DFT results

- amorphous multicomponent oxide with In, Ga and Zn cations in a mole ratio of 3:1:2, O atom (bonded to 2 In and 2 Zn; 3.20 Å from the defect) at an O vacancy (charge 0; the missing O was bonded to 1 In, 1 Ga and 2 Zn; nearest metals Ga at 1.7 Å, Zn at 1.8 Å, Zn at 1.9 Å, In at 2.6 Å and Ga at 3.3 Å): DFT-r2SCAN (remark: such values missed their lab check; a learned potential made the glass) quadrupole coupling C_Q of ¹⁷O -1.75 MHz, field-gradient asymmetry η 0.80
- amorphous InGaZnO<sub>4</sub> cooled from the melt at 270 K/ps, O atom (bonded to 1 Ga and 2 Zn; 2.60 Å from the defect) at interstitial H (charge -1; as H on metal; nearest metals Zn at 1.6 Å, In at 1.8 Å, Ga at 2.5 Å, Zn at 3.0 Å and In at 3.2 Å): HSE06 on r2SCAN geometries (remark: such values missed their lab check; a learned potential made the glass; usually not the lowest form at this charge) quadrupole coupling C_Q of ¹⁷O 5.05 MHz